Calculations on Ru(EtCp)2 adsorbed on α-cristobalite SiO2(101) with 2.4 OSiMe3 and 2.4 OH per nm² (coverage 0.61 per nm², intact) with r2SCAN+rVV10 (remark: not checked against measurements; one of several forms of this termination) yield an adsorption energy (negative if bound) of -0.65 eV.